DFT results

a CuZrGeAs(100) slab [P4/nmm] (7.4 Å thick film) was studied in r2SCAN+SOC, where its DOS near EF (about ±0.2 eV) equals 0.491 states/eV per atom.
Within HSE12s, a neutral Ag self-interstitial in intermetallic Ca3Pd7Ag2 [C2/m] (36-atom host supercell) is found to have a DOS near EF (about ±0.4 eV) of 0.256 states/eV per atom.
ordered SnCd0.25Hg0.75Se2 [R3m] was studied in rev-vdW-DF2, where its calculated band gap Eg equals 0.4 eV.
Within HISS, strontium gallium nitride (Sr6Ga5N) [R-3c] is found to have a DOS near EF (about ±0.4 eV) of 0.376 states/eV per atom.
Within r2SCAN+SOC, a neutral Au vacancy in RbAu3Si [R3] (35-atom cell, from the pure elements) (remark: doubtful: it includes the strain energy of another functional's geometry) is found to have a formation energy E_f of 0.2 eV.
SnLi6Si2F18 [P3] was studied in r2SCAN+D3(BJ), where its enthalpy of formation equals -3.3 eV/atom.
An Au dopant on an Ag site in intermetallic Ti3Ag [P4/nmm] (1/8 substitution) was studied in OFR2 (remark: doubtful: it includes the strain energy of another functional's geometry), where its substitutional energy equals -0.7 eV.
A neutral Al-site vacancy (site 3 of 3) in intermetallic SrGa2Al6 [P4/mmm] (36-atom host supercell) was studied in hybrid DFT (HSE06) (remark: doubtful), where its DOS near EF (about ±0.4 eV) equals 0.334 states/eV per atom.
Within DFT (r2SCAN), a Si dopant on a Ga site in ordered In0.6Ga0.4Sb [Cm] (1/6 substitution) is found to have an a-axis length of 7.790 Å, a lattice constant b of 22.62 Å, a c of 4.547 Å, an average distance from the impurity site to the 4 nearest atoms of 2.655 Å and a ΔV_atom/V_atom of 0.598 %.
Within hybrid DFT (HSE06), the (010) surface of baddeleyite-type TiO2 [P21/c] (4.9 Å film) is found to have an electron affinity χ of 3.3 eV. As measured, TiO2 (phase not stated) has an electron affinity of 4.2 eV (approximate, solar cell photoanode).
Within DFT (r2SCAN), a neutral Ba-site vacancy (site 2 of 2) in barium lanthanum yttrium telluride (Ba4La3YTe8) [R-3m] (32-atom cell, μi = μi(pure element)) (remark: doubtful) is found to have a formation energy E_f of 1.9 eV.
an ordered MgGe0.5Si0.5N2(110) slab [Pmn2_1] (8.4 Å thick film) was studied in HISS, where its valence band maximum below the vacuum level equals 5.5 eV.